{"compound": "tetragonal PtRh₂Zn₄", "space_group": "I4/mmm", "method": "r2SCAN", "zz component of the Rh electric-field-gradient tensor in its principal axis system [×10²¹ V/m²]": 3.92, "EFG asymmetry parameter η at the Rh site": 0.77, "zz component of the Zn electric-field-gradient tensor in its principal axis system [×10²¹ V/m²]": 8.54, "EFG asymmetry parameter η at the Zn site": 0.02, "abs(CQ) for Zn [MHz]": 25.2, "highest nuclear quadrupole resonance frequency of zinc [MHz]": 7.56}
{"compound": "cubic CaNaPbTl", "space_group": "F4̄3m", "method": "r2SCAN", "volume per atom [A^3/atom]": 28.3}